HSE predicts that a vacant O site (Va(O)) in hafnon (hafnium silicate) (charge -3, spin 1/2, about Cs symmetry, nucleus: Hf with 8 O at 2.09 to 2.38 Å, 5.79 Å from the atom with the most spin) (remark: hardly checked against measurements for such a metal; the state is in doubt; the orbital term is left out, and may be large; the isotropic part lacks core polarization) has a hafnium-177 hyperfine interaction tensor eigenvalue closest to zero of -4.98 MHz, a hafnium-177 hyperfine interaction tensor eigenvalue with the middle absolute value of -5.34 MHz and a ¹⁷⁷Hf HFC principal value Aii (greatest in magnitude) of -6.15 MHz. HSE predicts that a vacant O site (Va(O)) in m-hafnium oxide (charge +1, spin 1/2, on the O site with 3 Hf at a mean 2.08 Å, about C1 symmetry, nucleus: Hf with 6 O at 2.03 to 2.22 Å, with the most spin) (remark: hardly checked against measurements for such a metal; the orbital term is left out, and may be large; the isotropic part lacks core polarization) has a hafnium-177 hyperfine interaction tensor eigenvalue closest to zero of 128 MHz, a hafnium-177 hyperfine interaction tensor eigenvalue with the middle absolute value of 132 MHz and a ¹⁷⁷Hf HFC principal value Aii (greatest in magnitude) of 167 MHz. HSE predicts that a Ga-for-Hf substitution (Ga(Hf)) in HZO (space group Pc) (polar orthorhombic phase, Hf and Zr in alternate (001) planes, charge +1, spin 1, about C1 symmetry, nucleus: Hf with 7 O at 2.02 to 2.23 Å, 3.76 Å from the atom with the most spin) (remark: a lower, rearranged state exists; the isotropic part lacks core polarization) has a hafnium-177 hyperfine interaction tensor eigenvalue closest to zero of -12.3 MHz, a hafnium-177 hyperfine interaction tensor eigenvalue with the middle absolute value of -12.8 MHz and a ¹⁷⁷Hf HFC principal value Aii (greatest in magnitude) of -13.5 MHz.